{"formula": "monoclinic Li3In(PO4)2", "sg": "No. 12", "xc": "r2SCAN shifted to the HSE06 gap", "refractive index at 589 nm (at 27° from c)": 1.67, "refractive index at 589 nm (along b)": 1.68, "refractive index at 589 nm (at 26° from a)": 1.70}
{"formula": "kesterite-type copper cobalt tin selenide", "xc": "DFT-r2SCAN", "hole mass (in the ab plane) [m_e]": 0.85, "hole mass (along c) [m_e]": 0.56}
{"formula": "monoclinic intermetallic Sc8AgGa2", "sg": "No. 12", "xc": "DFT-r2SCAN", "volume [Å³ per atom]": 22.1}
{"formula": "rhombohedral TiNb2Se2S4", "sg": "No. 160", "xc": "r2SCAN+rVV10", "band centre from the Fermi level (filled shells, S 3p) [eV]": -3.19}
{"formula": "RbZn4As2P", "sg": "P4/mmm", "xc": "DFT-r2SCAN", "field gradient Vzz (P) [×10²¹ V/m²]": -0.73, "field gradient's asymmetry (P)": 0.00}
{"formula": "hexagonal palladium niobium selenide PdNb4Se8", "sg": "No. 194", "xc": "DFT-r2SCAN", "states at the Fermi level per eV per atom of its element (Pd 4d)": 1.33, "states at the Fermi level per eV per atom of its element (Nb 4d)": 1.05, "states at the Fermi level per eV per atom of its element (Se 4p)": 0.32}
{"formula": "tetragonal iron gallium silicide Fe6GaSi", "sg": "No. 123", "xc": "DFT-r2SCAN", "formation energy [eV per atom]": -0.17}
{"formula": "orthorhombic intermetallic Sc6Ir5Ag", "sg": "No. 71", "xc": "DFT-r2SCAN", "resistivity times mean free path along worst axis [×10⁻¹⁶ Ω m²]": 30.0}
{"formula": "triclinic C15H14Br2N2O3", "sg": "No. 2", "xc": "r2SCAN+rVV10", "electrons per atom (filled shells, C 2p)": 2.7, "band centre from the valence band top (filled shells, C 2p) [eV]": -5.15, "electrons per atom (filled shells, H 1s)": 0.6, "band centre from the valence band top (filled shells, H 1s) [eV]": -6.06, "electrons per atom (filled shells, O 2p)": 4.6, "band centre from the valence band top (filled shells, O 2p) [eV]": -4.12}
{"formula": "trigonal AgPtIO6", "sg": "No. 163", "xc": "r2SCAN + SOC", "r2SCAN gap with the coupling [eV]": 1.08}
{"formula": "orthorhombic scandium nickel phosphide Sc2NiP", "sg": "No. 38", "xc": "DFT-r2SCAN", "wavelength (dip in reflectance) [nm]": 570, "reflectance (dip in reflectance) [%]": 47}
{"formula": "orthorhombic Mg2GaO2(BO3)", "sg": "No. 55", "xc": "DFT-r2SCAN", "distance to the next valence band [eV]": 0.00}
{"formula": "orthorhombic zirconium iridium sulfide Zr3IrS", "sg": "No. 63", "xc": "DFT-r2SCAN", "calculated band gap with spin-orbit coupling [eV]": 0.00}
{"formula": "orthorhombic intermetallic Ti4Mo3Ir", "sg": "No. 47", "xc": "DFT-r2SCAN", "unscreened plasma energy of free electrons [eV]": 6.11, "least unscreened plasma energy over polarisations [eV]": 5.08, "lowest plasmon [eV]": 11.24, "plasmonic quality −ε1/ε2 at 633 nm": 0.09, "sunlight absorbed by an opaque piece [%]": 35, "daylight through a 10 nm film [%]": 19}
{"formula": "tetragonal intermetallic BaAg8Al4", "sg": "No. 139", "xc": "DFT-r2SCAN", "interband ε2 (3 eV)": 8.7, "interband ε2 (5 eV)": 5.0}
{"formula": "tetragonal intermetallic Ir2HfAl", "sg": "No. 123", "xc": "DFT-r2SCAN", "states at the Fermi level per eV per atom of its element (Ir 5d)": 0.25, "states at the Fermi level per eV per atom of its element (Hf 5d)": 0.49, "states at the Fermi level per eV per atom of its element (Al 3p)": 0.12}
{"formula": "Th2Fe2In", "sg": "Cmmm", "xc": "DFT-r2SCAN", "mean Bader basin volume (Th) [Å³]": 25.2, "mean Bader basin volume (Fe) [Å³]": 17.7, "mean Bader basin volume (In) [Å³]": 30.3}
{"formula": "trigonal Cs2Sn(PO4)2", "sg": "No. 147", "xc": "DFT-r2SCAN", "field gradient Vzz (P) [×10²¹ V/m²]": -2.57, "field gradient's asymmetry (P)": 0.00}
{"formula": "trigonal Gd2CBr2", "sg": "No. 164", "xc": "DFT-HSE06", "calculated band gap [eV]": 0.97}
{"formula": "triclinic C5H5NIBr", "sg": "No. 2", "xc": "r2SCAN+rVV10", "quadrupole coupling size (I) [MHz]": 146, "highest NQR line (I) [MHz]": 43.7, "field gradient Vzz (Br) [×10²¹ V/m²]": 77.3, "field gradient's asymmetry (Br)": 0.17, "quadrupole coupling size (Br) [MHz]": 577, "highest NQR line (Br) [MHz]": 290}
{"formula": "trigonal Cs2Ga2Sb2O7", "sg": "No. 164", "xc": "DFT-r2SCAN", "field gradient Vzz (Cs) [×10²¹ V/m²]": 4.08, "field gradient's asymmetry (Cs)": 0.00, "quadrupole coupling size (Cs) [MHz]": 0.338, "highest NQR line (Cs) [MHz]": 0.072, "field gradient Vzz (Ga) [×10²¹ V/m²]": -1.98, "field gradient's asymmetry (Ga)": 0.00}
{"formula": "rhombohedral intermetallic Mg3Zn8Ga", "sg": "No. 160", "xc": "DFT-r2SCAN", "formation energy [eV per atom]": -0.08}
{"formula": "rhombohedral Y8CAs3Te4", "sg": "No. 166", "xc": "r2SCAN+rVV10", "absorption of a small sphere in water (400 to 700 nm) [μm²/μm³]": 11, "absorption of a small sphere in water (700 to 1350 nm) [μm²/μm³]": 10}
{"formula": "VMoGaC", "sg": "P63mc", "xc": "DFT-r2SCAN", "absorption of a small sphere in water (400 to 700 nm) [μm²/μm³]": 10, "absorption of a small sphere in water (700 to 1350 nm) [μm²/μm³]": 6.0}